First-principles data

With DD-PBE0 on HSE06 geometries, we obtain for the complex formed by hydrogen at an interstitial site and substitutional iron on the gallium site (Hᵢ–Fe_Ga) in α-GaN (charge 0, spin 2, about Cs symmetry, nucleus: Ga with 4 N at 1.93 to 1.95 Å, 3.24 Å from the atom with the most spin, mean of 2 alike) a quadrupole coupling eQVzz/h of ⁶⁹Ga of -3.24 MHz and a net spin on the atom (in its Voronoi cell) of 0.010 electrons.
With PBEsol on HSE06 geometries, we obtain for a missing oxygen atom (v_O) in β-Ga₂O₃ in No. 12 (charge +1, spin 1/2, on the O site with 3 Ga at a mean 1.91 Å, about Cs symmetry, nucleus: Ga with 3 O at 1.84 to 1.87 Å, with the most spin) (remark: this charge is never the stable one) a quadrupole coupling eQVzz/h of ⁶⁹Ga of 31.1 MHz and a net spin on the atom (in its Voronoi cell) of 0.358 electrons.
Calculations on substitutional sulfur on the oxygen site (S_O) in GaInO₄Zn in No. 10 (Ga and Zn ordered in rows, charge +3, spin 1/2, on the O site with 3 In and 1 Zn at a mean 2.12 Å, about C1 symmetry, nucleus: Ga with 5 O at 1.86 to 2.15 Å, 4.13 Å from the atom with the most spin) with HSE06 (remark: this charge is never the stable one) yield a quadrupole coupling eQVzz/h of ⁶⁹Ga of 10.0 MHz, a field-gradient asymmetry η of 0.28 and a net spin on the atom (in its Voronoi cell) of 0.000 electrons.